Computed values

## FeCuPr2O6 [P21/c]
r2SCAN+U results
min. optical phonon freq. (Γ point): 87 cm-1

## NbFeSb [F-43m], (110) surface, no spin
r²SCAN results
surface energy: 2.12 J/m^2